1. Hf₄GaC₂ in Cmcm, orthorhombic: GGA-PBEsol square-wire resistivity ρ (w = 8 nm, T = 300 K) 29.5 uOhm cm
2. anti-NiAs-type RhB: GGA-PBEsol square-wire resistivity ρ (w = 8 nm, T = 300 K) 16.3 uOhm cm
3. BaNb₇O₉ in P4/mmm, tetragonal: GGA-PBEsol square-wire resistivity ρ (w = 8 nm, T = 300 K) 44.2 uOhm cm
4. Sc₂ZrTe₄ in C2/m, monoclinic: GGA-PBEsol square-wire resistivity ρ (w = 8 nm, T = 300 K) 104.6 uOhm cm
5. B2 RhAl: GGA-PBEsol square-wire resistivity ρ (w = 8 nm, T = 300 K) 35.2 uOhm cm
6. Ti₂InC in P6₃/mmc, hexagonal: GGA-PBEsol square-wire resistivity ρ (w = 8 nm, T = 300 K) 18.3 uOhm cm
7. Ti₂NbSb in P4/mmm, tetragonal: GGA-PBEsol square-wire resistivity ρ (w = 8 nm, T = 300 K) 32.0 uOhm cm